We ran r2SCAN meta-GGA on trigonal Al2CrMo3C2 (space group P3m1) (+6.75% shear, axes [1-100] and [11-20]) and found that its mean distance to the closest neighbouring atom is 2.208 Å, its minimum distance from C to its nearest neighbors is 1.944 Å and its maximum first-shell bond length around carbon is 2.150 Å.

When orthorhombic Hg2Zn3S4Te (space group Imm2) (under biaxial strain of +1.6% in the (001) plane, other dimensions fixed) is calculated with r2SCAN meta-GGA, the mean distance to the closest neighbouring atom is 2.457 Å, the minimum distance from Te to its nearest neighbors is 2.622 Å and the maximum first-shell bond length around tellurium is 2.808 Å.